Calculated properties

## NiCu3Ga2 [P-3m1]
DFT-PBEsol results
E$_f$: 0.03 eV atom⁻¹

## Zr$_4$AgAl$_3$ [I4/mmm]
hybrid DFT (HSE06) results
E$_f$: -0.37 eV atom⁻¹

## YSc$_2$Pd$_3$ [P4/mmm]
DFT (r2SCAN) results
E$_f$: -0.92 eV atom⁻¹

## WP [P63/mmc], started as NiAs type
optB88-vdW results
E$_f$: -0.29 eV atom⁻¹

## SnCl3 [R-3]
r2SCAN+D3(BJ) results
E$_f$: -1.09 eV atom⁻¹

## Hg$_3$Zn$_3$Se$_4$Te$_2$ [Cm]
r2SCAN+D3(BJ) results
E$_f$: -0.43 eV atom⁻¹

## BaSrAgZn [R3m]
DFT (r2SCAN) results
E$_f$: -0.22 eV atom⁻¹

## LiPd$_2$Cu$_9$ [P-3m1]
DFT-PBEsol results
E$_f$: -0.08 eV atom⁻¹